| compound | symmetry | system | method | remark | isotropic ²⁵Mg hyperfine coupling a [MHz] | axial ²⁵Mg hyperfine coupling b (A∥ = a + 2b) [MHz] |
|---|---|---|---|---|---|---|
| magnesium monoxide | Fm-3m, no. 225 | Hg(Mg) defect, charge +2, spin 1, about Oh symmetry, nucleus: Mg with 6 O at 2.03 to 2.13 Å, 4.29 Å from the atom with the most spin, mean of 6 alike | r2SCAN on HSE06 geometries | the isotropic part lacks core polarization | -0.14 | -0.26 |